DFT results

compound	space group	system	method	remark	result
C1 Si1	P6₃mc	substitutional Be on the Si site at the Si-core 90° Shockley partial in the basal plane, 4H polytype, Burgers vector 1/3⟨1-100⟩, line along ⟨11-20⟩, glide plane (0001), core structure: glide set, with the double-period reconstruction, one defect per 12.3 Å of line	HSE06 on r2SCAN geometries	the same calculation in r2SCAN missed its lab check in Si	segregation energy to the dislocation with E_F at VBM + 0.6 eV, sign chosen so that positive means attraction 4.05 eV; segregation energy to the dislocation with E_F at VBM + 2.91 eV, sign chosen so that positive means attraction 0.31 eV
O1 Zn1	-	silver–vacancy defect pair (Ag_Zn–Vac_O), charge +2, spin 1/2, about Cs symmetry, nucleus: Ag with 3 O at 2.04 to 2.13 Å, part of the defect and with the most spin	PBEsol on HSE06 geometries	-	∫(ρ↑ − ρ↓) dV over the atom's Voronoi cell 0.307 electrons
V_O near the HfSiO₄/Si(001) interface	-	0.8 Å deep in a-HfSiO₄ from interface 1 with the top (001) surface of Si, 2-fold Si-coordinated site	HSE06	one site in one model; one charge is only metastable; a nearby site is lower; a lower state of another sort isn't counted; a lower structure may be missing; this method missed its lab check; includes rebonding	mass-weighted displacement ΔQ between charge states +2 and 0 12.9 amu^½ Å
amorphous WO3	-	reaction W-O + HBr → W-Br + H-O of one molecule with one W-O bond, at one 1.7 Å bond picked for a low transition state, with the attacked W bonded to 5 O, and the leaving O to 1 W	PBE0-D3(BJ) on r2SCAN+rVV10 geometries	a learned potential made the glass; its cells are open ones, with large voids	calculated zone-center band gap of the bare supercell before adding the molecule 4.42 eV; calculated supercell band gap at Γ with the unreacted molecule nearby 4.40 eV
amorphous In-Ga oxide (In:Ga = 1:5)	-	O atom (bonded to 3 Ga; 3.82 Å from the defect) at interstitial H (charge -1; as a hydroxyl; nearest metals Ga at 2.5 Å, Ga at 2.5 Å, Ga at 2.6 Å, Ga at 2.6 Å and Ga at 2.9 Å)	r2SCAN	such values missed their lab check; a learned potential made the glass; metals trap two of the electrons, and in HSE06 such forms are almost never as stable as charge +1; includes a lasting rearrangement of the glass	C_Q(¹⁷O) 4.34 MHz; EFG tensor asymmetry 0.89
Ca1 O1	Fm3̄m	under [110] uniaxial tensile stress	r2SCAN	past the first instability in r2SCAN	transverse strain ε_[001] under an applied tensile strain of 32.5% -7.0 %; transverse strain ε_[001] under an applied tensile strain of 35% -7.4 %; transverse strain ε_[001] under an applied tensile strain of 37.5% -7.7 %
a-InGaO (In:Ga = 1:2)	-	Ga atom (bonded to 4 O; to 5 O without the defect; 2.27 Å from the defect) at an O vacancy holding one H (charge +1; as H on metal; the missing O was bonded to 3 Ga; nearest metals Ga at 1.9 Å, Ga at 2.3 Å, Ga at 2.7 Å, Ga at 2.9 Å and Ga at 2.9 Å)	r2SCAN	such values missed their lab check; a learned potential made the glass	⁷¹Ga quadrupolar coupling constant C_Q 24.6 MHz; EFG tensor asymmetry 0.41
α-cristobalite SiO₂(101) slab terminated by 4.9 single Si–OH groups per nm² of surface	-	etch step (*CH2)SiF(CH3)2 + HCl(g) → *CH3 + SiClF(CH3)2(g) (HCl breaking the last Si-C back bond), in-plane cell area of 1.63 nm²	HSE06-D3(BJ)//r2SCAN+rVV10	not checked against measurements	pre-reaction adsorption energy (negative = favorable) -0.41 eV; E(separated products) − E(separated reactants) -0.58 eV; energy of reaction from infinitely separated reactants to surface-bound products prior to desorption -1.05 eV; energy required to desorb the volatile reaction product 0.48 eV
single Co adatom on the Ru(0001) surface whose outermost layer is one-quarter Mo	-	-	RPBE	not checked against measurements; the added element's arrangement is assumed	activation energy for adatom hopping along the easiest direction 0.317 eV
a-GaZnO (Ga:Zn = 5:1)	-	O atom (bonded to 2 Ga and 1 Zn; 2.92 Å from the defect) at an O vacancy with one H 2.9 Å away (charge -1; as H on metal; the missing O was bonded to 3 Ga; the metals nearest to the vacant site are Ga at 1.6 Å, Ga at 1.6 Å, Ga at 2.1 Å, Ga at 3.4 Å and Ga at 3.4 Å)	LAK on r2SCAN geometries	such values missed their lab check; a learned potential made the glass; metals trap two of the electrons	C_Q(¹⁷O) 4.46 MHz
amorphous In-Zn oxide (In:Zn = 1:2)	-	O atom (bonded to 1 In and 3 Zn; 3.03 Å from the defect) at two interstitial H from a split H2 (charge 0; as one H on metal and a hydroxyl; the metals nearest to either H are Zn at 1.6 Å, Zn at 2.4 Å, Zn at 2.4 Å, Zn at 2.5 Å and In at 2.6 Å)	r2SCAN	not checked against measurements; a learned potential made the glass; with the core hole its sign may differ	initial-state O 1s core-level binding energy shift relative to the O average in the defect-free film -0.17 eV; O 1s binding energy shift in the initial-state approximation, relative to the same atom without the defect -0.04 eV
chlorine-terminated Si₀.₅Ge₀.₅ (100) in the 2×1 reconstruction with singly capped dimer atoms	-	one impact of a neutral 25 eV Ar atom, perpendicular incidence, target point 0.1 Å from the highest Si, line 0.64 Å from Cl lying 1.9 Å above the top and 0.10 Å from Si lying at the top, substrate at 0 K	r2SCAN	not checked against measurements; a longer run might end differently; one trajectory, not a mean	permanent energy change of the relaxed substrate and any sputtered or scattered species at rest, referenced to the unbombarded substrate and free projectile 4.68 eV
c-BN	-	silicon–vacancy defect pair (Si_B–Vac_N), charge -1, spin 1/2, about C1 symmetry, nucleus: B with 4 N at 1.54 to 1.57 Å, 2.48 Å from the atom with the most spin	HSE06	in a test radical the isotropic part was over 25% off the all-electron value	boron-11 hyperfine tensor eigenvalue closest to zero 10.3 MHz; principal ¹¹B hyperfine coupling constant with the second-largest absolute value 10.7 MHz; largest-magnitude principal value of the ¹¹B hyperfine tensor 15.9 MHz; core contribution to A_iso(¹¹B) -1.39 MHz
a-InGaO (In:Ga = 1:1)	-	Ga atom (bonded to 4 O and 1 H; to 5 O without the defect; 2.08 Å from the defect) at an O vacancy with one H 3.0 Å away (charge +1; as H on metal; the missing O was bonded to 2 In and 2 Ga; the metals nearest to the vacant site are In at 2.2 Å, Ga at 2.4 Å, Ga at 2.4 Å, In at 2.8 Å and Ga at 3.4 Å)	r2SCAN	such values missed their lab check; a learned potential made the glass	⁷¹Ga quadrupolar coupling constant C_Q 21.7 MHz; EFG tensor asymmetry 0.69
polar o-Hf₀.₅Zr₀.₅O₂ with 3.12% of the cations replaced by Sr and 1.56% of the O sites left vacant as compensation	-	0% biaxial strain relative to the polar phase's (111) plane, lowest-energy orientation for this phase, one Zr₁₆Hf₁₅SrO₆₃ SQS cell	LDA	not checked against measurements	smallest of the three pseudocubic lattice parameters 5.006 Å; middle pseudocubic lattice parameter 5.037 Å; longest cell edge in the pseudocubic setting 5.206 Å
reaction ZrCp2Cl2* → ZrCp2Cl* + Cl* on Si-terminated ZrSi2(021) (axes c < a < b)	-	-	RPBE//rev-vdW-DF2	DFT didn't follow the whole path; the reactant is unbound in this method, so this means little	activation energy from the adsorbed reactant 0.45 eV
hydroxylated α-Al₂O₃(0001) surface with 15.3 bridging OH groups per nm²	-	O atom (in C2CoO2; bonded to C; one of 2 alike) of the adsorbed product of the step O-H* + CoCp(CO)2 → O-Co(CO)2* + CpH, at a coverage of 0.73/nm²	r2SCAN ΔSCF on r2SCAN+rVV10 geometries	not checked against measurements; the product may have lower forms	initial-state part of the O 1s shift (relative to O bonded to C in gaseous CoCp(CO)2) -0.52 eV
gas-phase reaction HfMe(OMe)3 → Hf(OMe)3 + Me	-	-	a collision-limit estimate on ωB97M(2)//PBE0-D3(BJ)	not checked against measurements	log10 of the upper-bound first-order rate constant (s⁻¹) in the high-pressure limit at 200 °C -16.9; log10 of the upper-bound first-order rate constant (s⁻¹) in the high-pressure limit at 300 °C -10.7; log10 of the upper-bound first-order rate constant (s⁻¹) in the high-pressure limit at 400 °C -6.3
(011̄2) face of α-AlF₃ after addition of one AlF₃ formula unit	-	ligand transfer F* + TiCl4 → Cl* + TiFCl3, which hands Cl to the added Al atom (originally bonded to 5 F; already with 2 Cl in place of as many F), cell area 1.92 nm²	HSE06-D3(BJ)//r2SCAN+rVV10	not checked against measurements; other bonds change too; the product has a lower form	E_rxn, isolated reactants to isolated products 0.84 eV; reaction energy of the product desorption step 2.05 eV
CHNH* → CNH* + H* on Al/Cu-terminated η2-CuAl(001) (axes b < c < a)	-	-	RPBE//rev-vdW-DF2	-	activation energy from the adsorbed reactant 1.89 eV
the aqueous cleavage of the Sn-O bond of Sn(CH3)2(OH)-OSn(OH)2CH3 (a cluster model of a tin-oxo resist) by water	-	3 further explicit waters, in pure water, hydrolysis	B3LYP-D4/C-PCM	this method missed its lab check; rough, as its top isn't a saddle; the metal has fewer neighbors than in many solids, so may react far more easily than its film; the metal may hold too few waters; ωB97M-V's barriers on metals are below measured ones; forms with a further bridge, which can be much lower, were left out	Gibbs free energy at 25 °C of the upper point relative to the lower point (points taken from the ωB97M-V barrier) 18.5 kJ/mol
diamond-cubic Ge	Fd-3m	N on Ge's site next to a vacancy of Ge, at the measured lattice, charge -2, spin 1/2, about Cs symmetry, nucleus: Ge with 4 Ge at 2.45 to 2.47 Å, 4.28 Å from the atom with the most spin, mean of 2 alike	r2SCAN on HSE06 geometries	probably depends on the cell's size; sensitive to the k-mesh; the isotropic part lacks core polarization	isotropic component of the germanium-73 hyperfine tensor -5.89 MHz; ⁷³Ge dipolar hyperfine constant T (A∥ = a_iso + 2T) -1.29 MHz
a-GaZnO (Ga:Zn = 2:1)	-	O atom (neighbours Ga at 1.81 Å (which has 4 O), Ga at 1.91 Å (5 O), Zn at 1.93 Å (4 O); 3.1 Å from the defect) at interstitial H (charge -1; as H on metal; nearest metals Ga at 1.6 Å, Zn at 1.8 Å, Zn at 3.0 Å, Ga at 3.4 Å and Ga at 3.4 Å)	LAK ΔSCF on r2SCAN geometries	not checked against measurements; a learned potential made the glass; usually not the lowest form at this charge; without the cell's charged background, about 0.2 eV higher per unit of positive charge	O 1s core-level binding energy shift relative to the O average in the defect-free film -0.39 eV
As1 Ga1	-	antimony dopant on a gallium site (Sb_Ga), charge-state-specific ground-state geometry	DD-r2SCAN	-	trace of the relaxation volume tensor for q = +2, E_F at the VBM 16.3 Å3; trace of the relaxation volume tensor for q = +2, E_F at the CBM 52.8 Å3; dE_f/dε_∥ ((001) biaxial strain, tension positive, charge state +2, E_F = E_VBM) -87 meV/%; ∂E_form/∂ε for [110] uniaxial loading with free lateral relaxation, tensile strain positive, charge +2, Fermi energy at the VBM -43 meV/%